First-principles data

formula & symmetry & theory & formation enthalpy [eV per atom] \\
\hline
BaCdBiH & P4/nmm, No. 129 & SevenNet-l3i5 (machine-learned potential) & -0.5 \\